DFT results

HISS predicts that chlorine substituting for oxygen in amorphous indium gallium zinc oxide (In:Ga:Zn = 4:2:3) (remark: a learned potential made the glass; not checked against measurements; some of the neutral vacancies are shallow in r2SCAN, and may ionise in a larger cell) has a standard deviation over sites of the Fermi level, counted upwards from the conduction band minimum, at which the ion takes two electrons and parts into a neutral O vacancy and a distant ion (charge +1) of 0.13 eV.